DFT results

Q: What does HSE06 ΔSCF on r2SCAN geometries give for the B-N pair (B$_{Ga}$–N$_{i}$) in wurtzite GaN (charge +3, atom: Ga with 4 N at 1.90 to 2.45 Å, 3.3 Å from the defect) (remark: such values missed their lab check, which had only other elements)?
A: The core-level Ga 2p binding-energy shift (relative to the perfect crystal) is 1.70 eV.

Task: estimate the HSE06 on r2SCAN geometries result for an O atom (bonded to 2 In and 1 Ga; 3.68 Å from the defect) at an O vacancy holding one H (charge -1; as H on metal; the missing O was bonded to 1 In and 2 Ga; nearest metals Ga at 1.8 Å, In at 2.1 Å, Ga at 2.1 Å, Ga at 3.4 Å and Ga at 3.6 Å) in a-In-Ga-O (cation ratio In:Ga = 1:5) (remark: such values missed their lab check; a learned potential made the glass; metals trap two of the electrons, and in HSE06 such forms are almost never as stable as charge +1).
Answer: quadrupole coupling C_Q of ¹⁷O 5.74 MHz

Q: What does HSE06 give for monoclinic (P21/c) HfO2 with Y on 3.12% of the cation sites and P on 3.12% of the cation sites (stress-free, one quasi-random Hf30YPO64 cell) (remark: not checked against measurements)?
A: The mean optical permittivity is 4.16.

Task: estimate the r2SCAN result for Fe on N's site in Nb4N3 [I4/mmm] (the lowest of the inequivalent sites) (remark: not checked against measurements).
Answer: solution energy (against bulk Fe and N2) 6.04 eV